Simulation summary

## FeO6Sc3 [Cmc2_1], FM
LAK results
remark: doubtful: it includes the strain energy of another functional's geometry
E_form: -3.32 eV atom⁻¹